Calculated properties

According to r2SCAN+rVV10, Bi₃AsS₃ in P2₁/m, #11 has a total magnetic moment per atom of 0.00 μ_B/atom.